Simulation summary

[r²SCAN] Na2Ni2USe4 (space group #2): magnetic moment at the Ni site = 0.92 Bohr magnetons, magnetic moment at the U site = -2.01 Bohr magnetons
[r²SCAN] Rb2SnH4 (space group P21/m): effective mass of electrons = 0.99 mₑ
[r²SCAN] Sr3LaB24 (space group Cmmm): elastic tensor component C11 = 453 GPa, elastic tensor component C12 = 15.8 GPa, elastic tensor component C13 = 15.8 GPa, elastic tensor component C22 = 319 GPa, elastic tensor component C23 = 149 GPa, elastic tensor component C33 = 319 GPa
[r²SCAN] Sr2Ag4AuGa3 (space group P-4m2): nearest-neighbour Ag–Ga distance = 2.57 Å, nearest-neighbour Ag–Au distance = 2.74 Å, nearest-neighbour Sr–Ag distance = 3.39 Å
[r²SCAN] ScPd2Zn3 (space group #191): scandium 3d density of states at the Fermi energy per eV per scandium atom = 1.42, palladium 4d density of states at the Fermi energy per eV per palladium atom = 0.14, zinc 3d density of states at the Fermi energy per eV per zinc atom = 0.012
[r²SCAN+rVV10 shifted to the HSE06 gap] niobium oxydibromide (space group #5): calculated optical absorption onset relative to Eg = 0.33 eV, absorption threshold for vertical transitions at α = 10 μm⁻¹ = 3.28 eV, direct-transition absorption coefficient α(589 nm) = 0.98 per μm, ideal solar cell efficiency η (thickness L = 0.5 μm, direct absorption) = 12.2 %
[r²SCAN] RhIrGa2 (space group #225): elastic tensor component C11 = 291 GPa, elastic tensor component C12 = 196 GPa, elastic tensor component C44 = 78.8 GPa
[r²SCAN] ZrPd6Cu5 (space group Cmmm): per-atom electron population of the occupied Zr(4d) states = 2.8, band center ε_4d − EF of occupied Zr states = -3.44 eV, per-atom electron population of the occupied Pd(4d) states = 9.4, band center ε_4d − EF of occupied Pd states = -3.12 eV, per-atom electron population of the occupied Cu(3d) states = 9.8, band center ε_3d − EF of occupied Cu states = -2.38 eV
[r²SCAN] Rh2AgZn9 (space group #123): ε′(633 nm) = -10, imaginary part of the relative permittivity at 633 nm = 13
[r²SCAN+rVV10] La4HfAs5 (space group #79): electronic DOS at the Fermi energy = 0.23 per eV per atom
[r²SCAN+rVV10] C2H24Co2N22O8 (space group #2): mean atoms-in-molecules (AIM) charge on Co = 1.29 e, mean atoms-in-molecules (AIM) charge on C = 1.47 e, mean atoms-in-molecules (AIM) charge on O = -0.57 e, mean atoms-in-molecules (AIM) charge on N = -0.53 e, mean atoms-in-molecules (AIM) charge on H = 0.45 e
[r²SCAN+rVV10 shifted to the HSE06 gap] K5AuPoO2 (space group P4/mmm): no(589 nm) = 1.88, refractive index along the c axis at 589 nm = 2.06